Computed values

compound & symmetry & case & method & remark & result \\
\hline
La$_3$YV$_4$O$_{16}$ & #21 & at 600 K & r²SCAN & - & a-axis phonon thermal conductivity κ$_{ph}$ 3.3 W/(m·K); lattice contribution to the b-axis thermal conductivity 2.7 W/(m·K); c-axis lattice thermal conductivity 2.6 W/(m·K) \\
AgPb$_2$Br$_5$ & #15 & hole transport & r²SCAN with spin–orbit coupling & - & Seebeck coefficient α for a doping density of 1e+18/cm³ at 900 K 653 uV/K; Seebeck coefficient α for a doping density of 1e+19/cm³ at 900 K 455 uV/K; Seebeck coefficient α for a doping density of 1e+20/cm³ at 900 K 257 uV/K; Seebeck coefficient α for a doping density of 1e+21/cm³ at 900 K 79 uV/K \\
VO(PO4) & P4/n & electrons & HSE06 with spin–orbit coupling & - & peak thermoelectric power factor per relaxation time at room temperature 13 ×10¹⁰ W/(m K² s); peak thermoelectric power factor per relaxation time at 600 K 22 ×10¹⁰ W/(m K² s); peak thermoelectric power factor per relaxation time at 900 K 22 ×10¹⁰ W/(m K² s) \\
stannite Cu$_2$BeSnS$_4$ & - & - & r²SCAN & - & position of the strongest infrared absorption band 462 1/cm; band strength A of the most intense IR absorption 1256 km/mol; IR intensity summed over all modes 2521 km/mol; max. polar LO freq. 557 1/cm \\
Sr$_2$Bi$_2$O$_2$S$_3$ & #12 & mobile electrons & HSE06 with spin–orbit coupling & - & Seebeck coefficient α for a doping density of 1e+18/cm³ at room temperature -527 uV/K; Seebeck coefficient α for a doping density of 1e+19/cm³ at room temperature -332 uV/K; Seebeck coefficient α for a doping density of 1e+20/cm³ at room temperature -163 uV/K; Seebeck coefficient α for a doping density of 1e+21/cm³ at room temperature -32 uV/K \\
LuRh$_3$C & #221 & hole transport & r²SCAN with spin–orbit coupling & The undoped crystal's own electrons and holes change the coefficient by 10 μV/K or more up to 10²⁰ per cm³ at 300 K, up to 10²¹ at 600 K and up to 10²¹ at 900 K, and the second set's often at heavier doping and lower temperature too. Those values, of which some even have their sign reversed, hang on the overlap, and on giving electrons and holes the same relaxation time. r2SCAN can close a real gap. HSE06 gives these bands no gap & Seebeck coefficient α for a doping density of 1e+18/cm³ at room temperature -11 uV/K; Seebeck coefficient α for a doping density of 1e+19/cm³ at room temperature -10 uV/K; Seebeck coefficient α for a doping density of 1e+20/cm³ at room temperature -7 uV/K; Seebeck coefficient α for a doping density of 1e+21/cm³ at room temperature 54 uV/K \\
CdCl2-type cadmium dibromide & - & mobile electrons & r²SCAN with spin–orbit coupling & - & peak τ-scaled power factor σS²/τ at 600 K under the constraint abs(S) ≥ 100 μV K⁻¹ 6.1 ×10¹⁰ W/(m K² s); peak τ-scaled power factor σS²/τ at 900 K under the constraint abs(S) ≥ 100 μV K⁻¹ 17 ×10¹⁰ W/(m K² s) \\
ZnGeAsP & #24 & - & HSE06 with spin–orbit coupling & - & thermoelectric power of the undoped crystal at 900 K -185 uV/K \\